Computed values

TM predicts that Hf_{Zr} in ZrNbNO3 (P21) (substitution level 1/4) (remark: doubtful: it includes the strain energy of another functional's geometry) has a ΔE_sub of -0.3 eV.
HSE06 hybrid DFT predicts that Nb_{Ta} in Ba3LaTa2O9 (P-3m1) (substitution level 1/6) has a ΔE_sub of 0.3 eV.
DFT (PBEsol) predicts that a (010)-oriented Sn2BiSbTe5 surface (Cm) (12.4 Å thin film) has an ionisation energy of 4.4 eV.
HSE06 hybrid DFT predicts that Se_{Te} in a sheet of ZrTeHI (substitution level 1/9) has a calculated largest energy gap near the Fermi level of 2.337 eV and a calculated highest occupied to lowest unoccupied eigenvalue gap of 2.337 eV.
vdW-DF3-opt1 predicts that the (110) surface of NiCu2Al3 (P4/mmm) (10.4 Å film) has a work function of 4.7 eV.
r2SCAN+SOC gives Zn_{Cd} (site 2 of 3) in Cd5HgO6 (C2/m) (substitution level 1/15) (remark: doubtful: it includes the strain energy of another functional's geometry) a ΔE_sub of -0.1 eV.
DFT (PBEsol) gives Al_{Sb} (q = 0) (next to 2 Al and 2 In) in In3AlSb4 (C2) (supercell size: 48 atoms, reference: pure elements) (remark: doubtful) a defect formation enthalpy ΔHf of 1.8 eV.
PBEsol+D3 predicts that a (100)-oriented Hg3SeTe2 surface (I-4m2) (4.5 Å thin film) has an ionisation energy of 5.0 eV.
WC gives a (001)-oriented Ta6Mo5Co surface (Immm) (20.2 Å thin film) (remark: doubtful: it includes the strain energy of another functional's geometry) a surface energy of 3.2 J m⁻².
PET-OMat-S (machine-learned potential) gives Fe5Sb4 (I4/m) a K0 of 67 GPa.
PET-OMat-S (machine-learned potential) predicts that Al_{As} (q = 0) (next to 2 Al and 2 Ga) in Ga3AlAs4 (Pmm2) (supercell size: 32 atoms, reference: pure elements) has a defect formation enthalpy ΔHf of 2.8 eV.
HSE06 hybrid DFT gives a (010)-oriented Rb2AgNbS4 surface (Fddd) (6.8 Å thin film) a conduction band minimum below the vacuum level of 2.3 eV.